- Al<sub>2</sub>Ir<sub>2</sub>MnNb<sub>2</sub>Ni (P-4m2): PBEsol ΔE<sub>f</sub> -0.5 eV per atom